DFT results

| Crystal | System | Theory | Remark | Infrared intensity (per cell, field normal to the surface) [km/mol] |
|---|---|---|---|---|
| hydroxylated α-cristobalite SiO2(101) (single silanols, 4.9 OH/nm²) | band of the antisymmetric N-C stretch of CH3 bonded to N (3 modes per cell) at the reacting site after the step La-O-H* + Hf(NMe2)4 → La-O-Hf(NMe2)3* + HNMe2 (earlier: LaCp3 binds at O-H and loses Cp as CpH, then H2O replaces the grafted group's Cp with OH, releasing CpH (twice)), A_cell = 1.6 nm² | rev-vdW-DF2 | not checked against measurements; other bonds also changed, which the equation doesn't show; the product may have lower forms | 32 |